{"formula": "NbV3Ni2B", "sg": "Fd-3m, No. 227", "xc": "GGA-PBE", "largest atomic spin magnetic moment [μB]": 0.430}